{"formula": "VWIrPt", "sg": "#47", "xc": "r2SCAN", "unscreened free-electron (Drude) plasma energy [eV]": 6.14, "minimum unscreened plasma energy over polarizations [eV]": 5.94, "solar energy absorption of an opaque layer [%]": 38, "fraction of daylight transmitted by a 10-nm-thick film [%]": 11, "spectral width of the indefinite-permittivity range [eV]": 0.00, "mean imaginary part of the interband dielectric function from 800 to 2500 nm": 30}
{"formula": "Ag2NiF8", "sg": "#14", "xc": "r2SCAN+U shifted to the HSE06 gap", "refractive index extrapolated to infinite wavelength": 1.97, "high-frequency dielectric constant": 3.87, "n(589 nm)": 2.21, "optical anisotropy Δn in the long-wavelength limit": 0.528, "Δn at 589 nm": 0.727, "absorption threshold for vertical transitions at α = 1 μm⁻¹ [eV]": 2.31}
{"formula": "Sc4TiIn5", "sg": "#123", "xc": "r2SCAN", "minimum Ti–In interatomic distance [Å]": 3.03, "minimum Sc–In interatomic distance [Å]": 3.14}
{"formula": "Tb4Mg3Co2", "sg": "#10", "xc": "r2SCAN", "incompressibility [GPa]": 46}